Ti<sub>2</sub>AlC(0001) (P6<sub>3</sub>/mmc)/InAs(110) (F-43m) junction; r2SCAN+rVV10 (remark: this method failed a lab check: work of separation); work of separation 2.80 J/m²
ZnRh<sub>2</sub>O<sub>4</sub>(110) (Fd-3m)/CdSe(110) (F-43m) junction; r2SCAN+rVV10; work of separation 1.87 J/m²; shortest nearest-neighbor distance across the interface 2.15 Å; interface dipole -0.0604 eV
Y<sub>5</sub>Si<sub>3</sub>(0001) (P6<sub>3</sub>/mcm)/TiAlN<sub>2</sub>(001) (P4/mmm) [rock salt (100)] junction, lattice match 4; r2SCAN+rVV10; work of separation 1.75 J/m²; shortest nearest-neighbor distance across the interface 2.13 Å; Φ(Y<sub>5</sub>Si<sub>3</sub>) − Φ(TiAlN<sub>2</sub>) 2.13 eV
W<sub>2</sub>C(101) (Pbcn)/BAs(111)B (F-43m) junction, lattice match 2; r2SCAN+rVV10 (remark: this method failed a lab check: work of separation); work of separation 3.91 J/m²
cubic RbCl(100)/hexagonal BaNiO3(11-20) junction; r2SCAN+rVV10; work of separation 0.619 J/m²; shortest nearest-neighbor distance across the interface 2.72 Å; interface dipole -0.689 eV
Re(10-10) (P6<sub>3</sub>/mmc)/SrPd<sub>5</sub>(10-10) (P6/mmm) junction; r2SCAN+rVV10; work of separation 4.84 J/m²; shortest nearest-neighbor distance across the interface 2.71 Å; Φ(Re) − Φ(SrPd<sub>5</sub>) -0.556 eV
Pm-3n V3Sn(110) on F-43m BN(110); r2SCAN+rVV10 (remark: this method failed a lab check: work of separation); work of separation 3.26 J/m²
CaF<sub>2</sub>(111) (Fm-3m)/BAs(111)A (F-43m) junction, lattice match 3; r2SCAN+rVV10; work of separation 0.501 J/m²; shortest nearest-neighbor distance across the interface 1.52 Å; interface dipole -1.14 eV
Fm-3m NaCl(100) on Pnnm In4Se3(100); r2SCAN+rVV10; work of separation 0.374 J/m²; shortest nearest-neighbor distance across the interface 2.80 Å; interface dipole -1.56 eV
CaF<sub>2</sub>(111) (Fm-3m)/SrV<sub>2</sub>O<sub>6</sub>(001) (Pnma) junction; r2SCAN+rVV10; work of separation 0.600 J/m²; shortest nearest-neighbor distance across the interface 2.31 Å; interface dipole -0.320 eV
NaCl(100) (Fm-3m)/CuAlTe<sub>2</sub>(001) (I-42d) junction; r2SCAN+rVV10; work of separation 0.116 J/m²; shortest nearest-neighbor distance across the interface 3.69 Å; interface dipole -0.0380 eV
AlAs(110) (F-43m)/Li<sub>2</sub>AgSb(110) (F-43m) junction; r2SCAN+rVV10; work of separation 0.757 J/m²; shortest nearest-neighbor distance across the interface 2.51 Å; interface dipole 0.435 eV
F-43m InP(110) on Pm-3m SrZrO3(110); r2SCAN+rVV10; work of separation 1.33 J/m²; shortest nearest-neighbor distance across the interface 2.13 Å; interface dipole 1.35 eV
La<sub>2</sub>Si<sub>2</sub>O<sub>7</sub>(100) (P2<sub>1</sub>/c)/LaBr<sub>3</sub>(11-20) (P6<sub>3</sub>/m) junction; r2SCAN+rVV10; work of separation 0.330 J/m²; shortest nearest-neighbor distance across the interface 2.30 Å; interface dipole -1.25 eV
AlGaN<sub>2</sub>(110) (Pmc2<sub>1</sub>) [wurtzite (10-10)]/Cu<sub>2</sub>HgSiS<sub>4</sub>(110) (Pmn2<sub>1</sub>) junction, lattice match 2; r2SCAN+rVV10; work of separation 0.883 J/m²; shortest nearest-neighbor distance across the interface 1.95 Å; interface dipole 0.0520 eV
NaBr(100) (Fm-3m)/BaS<sub>3</sub>(001) (P-42<sub>1</sub>m) junction, lattice match 2; r2SCAN+rVV10; work of separation 0.174 J/m²; shortest nearest-neighbor distance across the interface 3.05 Å; interface dipole -0.222 eV